DFT results

## Cl atom transfer from adsorbed MoCl₄ to the Si-terminated Mo₅Si₃(110) surface, leaving MoCl₃*
RPBE//rev-vdW-DF2 results
remark: the path may not begin at the reactant's pose; it probably has a faster way to split
energy of the transition state relative to the gas-phase reactant: -1.76 eV

## the reaction N2O* → N2* + O* on Rh(111) precovered with 1.9 acac per nm², 1.57 nm² cell, acac: acetylacetonate
RPBE//rev-vdW-DF2 results
remark: the reactant is unbound in this method, so this means little
activation barrier from the adsorbed reactant: 0.10 eV

## α-quartz GeO₂, bismuth-on-germanium substitution, atoms exchanged with reservoirs of the pure elements
rev-vdW-DF2 with HSE06 band edges results
remark: not converged with the cell's size; not checked against measurements
formation energy with Fermi level in mid gap: 3.20 eV
most stable charge with Fermi level in mid gap: 0.00 e

## α-Ti [P6₃/mmc, hexagonal], diffusion of titanium-site niobium via titanium vacancies, path: the lowest for long-range travel within one plane
DFT-r2SCAN results
migration barrier: 0.47 eV